Simulation summary

formula & case & functional & remark & result \\
\hline
oxygen vacancy near the a-Al$_{2}$O$_{3}$/a-InGa$_{3}$Zn$_{2}$O$_{8}$ interface & 0.7 Å into the amorphous Al2O3 from interface 1, total charge 0, reaction: the O vacancy + H2 → 2 H on its cations & DFT-HSE06 & one path at one site in one model; the reactants have a lower arrangement; not checked against measurements & E$_{IS}$ relative to neutral site + H$_{2}$(g) 1.07 eV \\
regular In-O bond near the a-HfO$_{2}$/a-InGaZn$_{4}$O$_{7}$ interface & 0.7 Å into the amorphous InGaZn4O7 from interface 2, total charge 0, reaction: In-O + H2 → In-H + H-O & DFT-HSE06 & one path at one site in one model; not checked against measurements & E$_{IS}$ relative to neutral site + H$_{2}$(g) 0.22 eV; energy of the transition state with respect to the neutral site plus free H$_{2}$ 1.66 eV; E$_{FS}$ − E(site⁰) − E(H$_{2}$, gas) 0.23 eV \\
oxygen vacancy near the a-HfO$_{2}$/a-SiO$_{2}$ interface & 2.0 Å into the amorphous HfO2 from interface 1, total charge 0, reaction: among the atoms of the O vacancy + H2, a step that breaks Hf-H, Hf-O, Hf-H, Hf-O, Hf-O and Hf-H and forms Hf-O, Hf-H, Hf-O, Hf-O, Hf-O, Hf-O, Hf-H, Hf-H and O-Si & HISS & one path at one site in one model; may include a change elsewhere in the stack; the start differs between HSE06 and r2SCAN; not checked against measurements & E$_{IS}$ relative to neutral site + H$_{2}$(g) -0.65 eV \\
oxygen vacancy near the a-SiO$_{2}$/a-InGaZnO$_{4}$ interface & 0.3 Å into the amorphous SiO2 from interface 1, total charge 0, reaction: the O vacancy + H2 → 2 H on its cations & RPBE & one path at one site in one model; may include a change elsewhere in the stack; not checked against measurements & E$_{IS}$ relative to neutral site + H$_{2}$(g) 0.94 eV; energy of the transition state with respect to the neutral site plus free H$_{2}$ 2.13 eV; E$_{FS}$ − E(site⁰) − E(H$_{2}$, gas) 0.42 eV \\
near-interface oxygen vacancy at SiO$_{2}$/4H-SiC(11-20) & 0.0 Å into the amorphous SiO2 from interface 1, total charge 0, reaction: Si-Si + H2 → Si-H + H-Si & r2SCAN+rVV10 & one path at one site in one model; may include a change elsewhere in the stack; the reactants have a lower arrangement; not checked against measurements & E$_{IS}$ relative to neutral site + H$_{2}$(g) 0.29 eV \\